{"compound": "BaCa(100)", "space_group": "P4/nmm", "system": "7.0 Å thin film", "method": "HSE", "calculated E_gap [eV]": 0.00}
{"compound": "Zr6PdSe2", "system": "(10-10) film, about 13 Å thick (on the ordered crystal's own axes), with Sn for the outermost Zr", "method": "HSE", "calculated E_gap [eV]": 0.00}
{"compound": "HfTi3As2P2", "space_group": "P3m1", "system": "(11-20) surface, 5.3 Å film", "method": "r²SCAN", "calculated E_gap [eV]": 0.00}
{"compound": "SrNiAl2(11-20)", "space_group": "R-3m", "system": "6.3 Å thin film", "method": "GGA-PBEsol", "calculated E_gap [eV]": 0.00}
{"compound": "Ba4Sr4SiGe3", "space_group": "P-43m", "method": "GGA-PBEsol", "remark": "doubtful: the gap is so narrow that the bands may be crossed or inverted", "calculated E_gap [eV]": 0.05}
{"compound": "Ag4Sn", "space_group": "I4/m", "method": "HISS", "calculated E_gap [eV]": 0.00}
{"compound": "Sc2In3", "space_group": "P4/m", "system": "(100) surface, 3.5 Å film", "method": "HSE", "calculated E_gap [eV]": 0.00}
{"compound": "SrCa3Zn2(110)", "space_group": "P4mm", "system": "5.3 Å thin film", "method": "HSE", "calculated E_gap [eV]": 0.00}
{"compound": "Sc3IrRhSn", "space_group": "I4/mmm", "method": "v2-sregTM", "calculated E_gap [eV]": 0.00}
{"compound": "In2Ga3N3As2", "space_group": "Cm", "method": "HISS", "calculated E_gap [eV]": 0.00}
{"compound": "TiNbO4", "space_group": "Pmma", "method": "PBEsol+DMFT", "calculated E_gap [eV]": 0.00}
{"compound": "Sn2Ge2Si9C", "space_group": "Cm", "method": "BEEF-vdW", "calculated E_gap [eV]": 0.00}
{"compound": "Ca2NH", "space_group": "Fd-3m", "system": "(110) surface, 8.8 Å film", "method": "HSE12s", "calculated E_gap [eV]": 1.47}
{"compound": "Ta2SnO6", "space_group": "C2/m", "method": "HISS", "calculated E_gap [eV]": 3.80}
{"compound": "In2Sb4Se4Te5", "space_group": "Cm", "method": "HSE06+D3(BJ)", "calculated E_gap [eV]": 0.46}
{"compound": "Nb3WNi4Ge4", "space_group": "Pm", "method": "HSE", "calculated E_gap [eV]": 0.00}
{"compound": "Ni3Si(100)", "space_group": "I4/mmm", "system": "8.7 Å thin film", "method": "TASK", "calculated E_gap [eV]": 0.00, "experiment": "bulk Ni3Si (Pm-3m): band gap = 0 eV (metallic, no gap)"}
{"compound": "RhPt(110)", "space_group": "P4/nmm", "system": "7.7 Å thin film", "method": "HSE", "calculated E_gap [eV]": 0.00}
{"compound": "Sc4Pb5Ge3", "space_group": "Cm", "method": "HSE", "calculated E_gap [eV]": 0.00}
{"compound": "SrAuCuGe2(100)", "space_group": "I-4m2", "system": "4.3 Å thin film", "method": "HSEsol", "calculated E_gap [eV]": 0.00}
{"compound": "Hf2MoPd(110)", "space_group": "Fm-3m", "system": "4.6 Å thin film", "method": "DFT-LDA", "calculated E_gap [eV]": 0.00}
{"compound": "Ti3Cr2N5", "space_group": "Immm", "method": "GGA-PBEsol", "calculated E_gap [eV]": 0.00}
{"compound": "RhIn4(001)", "space_group": "P4/mmm", "system": "12.0 Å thin film", "method": "HSE", "calculated E_gap [eV]": 0.00}
{"compound": "CaCu2Zn2(100)", "space_group": "I4/mmm", "system": "8.2 Å thin film", "method": "BLYP", "calculated E_gap [eV]": 0.00}
{"compound": "Ti3MoPt", "space_group": "Cmcm", "system": "(001) surface, 4.4 Å film", "method": "HSE", "calculated E_gap [eV]": 0.00}
{"compound": "WCr5", "space_group": "C2/m", "system": "(110) surface, 11.0 Å film", "method": "r²SCAN+rVV10", "calculated E_gap [eV]": 0.00}
{"compound": "Fe2ZnAl(100)", "space_group": "I-4m2", "system": "7.2 Å thin film", "method": "HSE", "calculated E_gap [eV]": 0.00}
{"compound": "CsLiMgS2", "space_group": "I-4m2", "method": "HSE", "calculated E_gap [eV]": 4.35}
{"compound": "SrPdTe(110)", "space_group": "I41md", "system": "18.8 Å thin film", "method": "SCAN+rVV10", "calculated E_gap [eV]": 0.47}
{"compound": "Hf2CuGe2(100)", "space_group": "C2/m", "system": "8.9 Å thin film", "method": "HSE", "calculated E_gap [eV]": 0.00}
{"compound": "RhPt4", "system": "film with its surfaces parallel to the (110) planes, parent-cubic {210} orientation, thickness of about 9 Å, with replacement of the outermost platinum by palladium", "method": "HLE17", "calculated E_gap [eV]": 0.00}
{"compound": "SrNiCu2", "space_group": "R-3m", "method": "WC", "calculated E_gap [eV]": 0.00}